formula; case; method; remark; result
am-Ga2O3; "O atom (bonded to 3 Ga; 2.62 Å from the defect) at interstitial H (charge -1; as H on metal; nearest metals Ga at 1.6 Å, Ga at 2.4 Å, Ga at 2.6 Å, Ga at 2.9 Å and Ga at 2.9 Å)"; DFT (r2SCAN); "such values missed their lab check; a learned potential made the glass; the structure isn't a minimum in HSE06; usually not the lowest form at this charge"; "quadrupole coupling C_Q of ¹⁷O 5.33 MHz; field-gradient asymmetry η 0.48"
amorphous In-Ga-Zn oxide (In:Ga:Zn = 3:1:1); O atom (bonded to 1 In and 2 Ga at 1.80 to 2.12 Å), defect-free, quenched sample 1; DFT (r2SCAN); "such values missed their lab check; a learned potential made the glass"; "quadrupole coupling C_Q of ¹⁷O 5.73 MHz; field-gradient asymmetry η 0.07"
amorphous In-Ga-Zn-O (In:Ga:Zn = 3:1:2); O atom (bonded to 1 In and 2 Zn at 1.88 to 2.14 Å), defect-free, melt-quenched sample 2; LAK on r2SCAN geometries; "such values missed their lab check; a learned potential made the glass; the sign means little, as η is near 1"; quadrupole coupling C_Q of ¹⁷O -1.61 MHz
underdense amorphous InGaZnO4 of density 5.24 g/cm³; "O atom (bonded to 1 In and 2 Zn; to 2 In and 2 Zn without the defect; 2.89 Å from the defect) at interstitial H (charge -1; as a hydroxyl; nearest metals Ga at 2.5 Å, In at 2.6 Å, Zn at 2.8 Å, In at 3.0 Å and In at 3.1 Å)"; LAK on r2SCAN geometries; "such values missed their lab check; a learned potential made the glass; metals trap two of the electrons, and in HSE06 such forms are almost never as stable as charge +1; the sign means little, as η is near 1"; quadrupole coupling C_Q of ¹⁷O 4.67 MHz
amorphous In-Ga-Zn-O (In:Ga:Zn = 10:1:1); "O atom (bonded to 3 In and 1 Ga; 2.68 Å from the defect) at interstitial H (charge -1; as H on metal; nearest metals In at 1.8 Å, In at 2.0 Å, Ga at 3.2 Å, In at 3.3 Å and Zn at 3.5 Å)"; HSE06 on r2SCAN geometries; "such values missed their lab check; a learned potential made the glass; usually not the lowest form at this charge"; quadrupole coupling C_Q of ¹⁷O 3.09 MHz
amorphous In-Ga-Zn-O (In:Ga:Zn = 4:1:1); "O atom (bonded to 3 In; 3.07 Å from the defect) at interstitial H (charge +1; as a hydroxyl; nearest metals In at 2.7 Å, In at 2.8 Å, In at 2.9 Å, In at 3.0 Å and In at 3.1 Å)"; DFT (r2SCAN); "such values missed their lab check; a learned potential made the glass; includes a lasting rearrangement of the glass"; "quadrupole coupling C_Q of ¹⁷O 5.05 MHz; field-gradient asymmetry η 0.35"
amorphous oxide of In and Zn in the atomic ratio 1:3; "O atom (bonded to 1 In and 3 Zn; to 4 Zn without the defect; 3.71 Å from the defect) at an O vacancy holding one H (charge -1; as H on metal; the missing O was bonded to 1 In and 3 Zn; nearest metals Zn at 1.5 Å, Zn at 1.8 Å, In at 2.0 Å, Zn at 2.5 Å and Zn at 3.1 Å)"; LAK on r2SCAN geometries; "such values missed their lab check; a learned potential made the glass; it may ionize in a larger cell; metals trap two of the electrons, and in HSE06 such forms are almost never as stable as charge +1"; quadrupole coupling C_Q of ¹⁷O 3.22 MHz
amorphous In-Ga-Zn oxide (In:Ga:Zn = 5:1:6); "O atom (neighbours Ga at 1.89 Å (which has 4 O), Zn at 1.90 Å (4 O), In at 2.17 Å (4 O), In at 2.36 Å (6 O); 2.44 Å from the defect) at interstitial H (charge -1; as H on metal; nearest metals Zn at 1.9 Å, In at 2.0 Å, In at 2.2 Å, Zn at 3.2 Å and Ga at 3.3 Å)"; HSE06 on r2SCAN geometries; "such values missed their lab check; a learned potential made the glass; usually not the lowest form at this charge"; "quadrupole coupling C_Q of ¹⁷O 3.19 MHz; field-gradient asymmetry η 0.19"
amorphous In-Ga-Zn-O (In:Ga:Zn = 1:3:2); O atom (bonded to 1 Ga and 2 Zn at 1.85 to 1.94 Å), defect-free, melt-quenched sample 3; r2SCAN with semicore states; "such values missed their lab check; a learned potential made the glass"; quadrupole coupling C_Q of ¹⁷O 5.03 MHz
amorphous In-Ga-Zn-O (In:Ga:Zn = 2:1:1); "O atom (bonded to 3 In and 1 Zn; 3.23 Å from the defect) at an O vacancy (charge +2; the missing O was bonded to 1 In, 2 Ga and 1 Zn; nearest metals Ga at 2.1 Å, Ga at 2.2 Å, In at 2.7 Å, Ga at 3.0 Å and Zn at 3.1 Å)"; LAK on r2SCAN geometries; "such values missed their lab check; a learned potential made the glass; includes a lasting rearrangement of the glass"; quadrupole coupling C_Q of ¹⁷O 4.36 MHz
amorphous oxide of In and Zn in the atomic ratio 1:1; O atom (bonded to 3 In and 1 Zn at 1.95 to 2.16 Å), defect-free, melt-quenched sample 3; HSE06 on r2SCAN geometries; "such values missed their lab check; a learned potential made the glass; the sign means little, as η is near 1"; quadrupole coupling C_Q of ¹⁷O 1.69 MHz
amorphous In-Ga-Zn-O (In:Ga:Zn = 2:2:1); "O atom (bonded to 1 Ga and 2 Zn; 3.37 Å from the defect) at interstitial H (charge -1; as H on metal; nearest metals Ga at 1.7 Å, Zn at 1.8 Å, Zn at 2.7 Å, Ga at 3.0 Å and Ga at 3.1 Å)"; LAK on r2SCAN geometries; "such values missed their lab check; a learned potential made the glass; usually not the lowest form at this charge"; quadrupole coupling C_Q of ¹⁷O 3.08 MHz
amorphous In-Ga-Zn-O (In:Ga:Zn = 2:1:2); O atom (bonded to 1 In, 1 Ga and 2 Zn at 1.94 to 2.22 Å), defect-free, melt-quenched sample 1; r2SCAN with semicore states; "such values missed their lab check; a learned potential made the glass"; quadrupole coupling C_Q of ¹⁷O -2.08 MHz
amorphous In-Ga-Zn-O (In:Ga:Zn = 1:1:2); "O atom (bonded to 1 In, 1 Ga and 2 Zn; 3.35 Å from the defect) at an O vacancy holding one H (charge +1; as H on metal; the missing O was bonded to 2 In and 2 Zn; nearest metals In at 1.9 Å, Zn at 2.5 Å, In at 2.6 Å, Zn at 3.0 Å and Zn at 3.4 Å)"; HSE06 on r2SCAN geometries; "such values missed their lab check; a learned potential made the glass"; quadrupole coupling C_Q of ¹⁷O 4.44 MHz
amorphous oxide of Ga and Zn in the atomic ratio 1:1; "O atom (bonded to 1 Ga and 2 Zn; 2.91 Å from the defect) at an O vacancy (charge 0; the missing O was bonded to 1 Ga and 3 Zn; nearest metals Ga at 1.6 Å, Zn at 1.8 Å, Zn at 2.5 Å, Zn at 2.7 Å and Ga at 3.6 Å)"; DFT (r2SCAN); "such values missed their lab check; a learned potential made the glass"; "quadrupole coupling C_Q of ¹⁷O 5.44 MHz; field-gradient asymmetry η 0.72"
amorphous oxide of In and Zn in the atomic ratio 2:1; "O atom (bonded to 2 In and 1 Zn; to 3 In and 1 Zn without the defect; 2.67 Å from the defect) at an O vacancy holding one H (charge -1; as H on metal; the missing O was bonded to 3 In; nearest metals In at 2.0 Å, In at 2.0 Å, In at 2.2 Å, In at 3.3 Å and In at 3.8 Å)"; DFT (r2SCAN); "such values missed their lab check; a learned potential made the glass; the structure isn't a minimum in HSE06; it may ionize in a larger cell; metals trap two of the electrons, and in HSE06 such forms are almost never as stable as charge +1; includes a lasting rearrangement of the glass"; "quadrupole coupling C_Q of ¹⁷O -2.91 MHz; field-gradient asymmetry η 0.84"